Simulation summary

RPBE run on cubic ZrN (zirconium nitride) in Fm-3m, cubic, relaxed [100] tensile loading at a fixed hydrostatic pressure of 8 GPa, with the pressurized crystal as the stress and strain reference finished: true tensile stress at 1% strain = 4.91 GPa, true tensile stress at 2.5% strain = 11.4 GPa, true tensile stress at 5% strain = 20.2 GPa, true tensile stress at 7.5% strain = 26.5 GPa